Simulation summary

Zr2NbBi [P4/mmm] was studied in r2SCAN, where its nearest-neighbour bond length d(Zr–Nb) equals 3.04 angstrom and its nearest-neighbour bond length d(Zr–Bi) equals 3.10 angstrom.
orthorhombic KY2AuTe4 [Cmcm] was studied in r²SCAN+rVV10, where its average K Bader charge equals 0.80 e, its average Y Bader charge equals 1.87 e, its average Au Bader charge equals -0.42 e and its average Te Bader charge equals -1.03 e.
Within r²SCAN+rVV10, Y2Se3 [P21/m] is found to have an average Y Bader charge of 1.95 e and an average Se Bader charge of -1.30 e.
Within r2SCAN, orthorhombic Ba6Au5P [Immm] is found to have an average QTAIM atomic volume of Ba of 27.1 Å3, an average QTAIM atomic volume of Au of 35.7 Å3 and an average QTAIM atomic volume of P of 35.6 Å3.
Ti3AgZn4 [Pmmm] was studied in r2SCAN, where its per-atom electron population of the occupied Ti(3d) states equals 3.2, its mean energy of the filled titanium 3d states measured from the Fermi level equals -1.49 eV, its per-atom electron population of the occupied Ag(4d) states equals 9.8, its mean energy of the filled silver 4d states measured from the Fermi level equals -5.26 eV, its per-atom electron population of the occupied Zn(3d) states equals 9.9 and its mean energy of the filled zinc 3d states measured from the Fermi level equals -7.46 eV.
Within r²SCAN+U, triclinic Cu2Co(AsO4)2 [P-1] is found to have an E_form of -1.23 eV/atom.
monoclinic Ba2WO3F4 [Cc] was studied in r2SCAN, where its stiffness matrix element C11 equals 97.9 GPa, its stiffness matrix element C12 equals 45.9 GPa, its stiffness matrix element C13 equals 50.7 GPa, its stiffness matrix element C22 equals 94.8 GPa, its stiffness matrix element C23 equals 48.1 GPa and its stiffness matrix element C33 equals 122 GPa.
Within r2SCAN, trigonal Sc3NiPd2 [P-3m1] is found to have a lightness (L*) of 70, a CIELAB a* (+ red, − green) of 6, a color parameter b* of 17 and a chroma in the CIE L*a*b* colour space of 18.